## gaseous Nb(tBu)Cl4⁻, doublet, anion of: (tert-butyl)tetrachloroniobium
ωB97X-D3(BJ) results
distance from central Nb to ligand C: 2.160 Å
length of the shortest bond between central Nb and ligand Cl: 2.337 Å
longest Nb–Cl distance from the central atom to a ligand: 2.418 Å
smallest C–Nb–Cl bond angle: 94 degrees
widest angle at niobium between Nb–C and Nb–Cl bonds: 119 degrees
minimum Cl-Nb-Cl angle: 87 degrees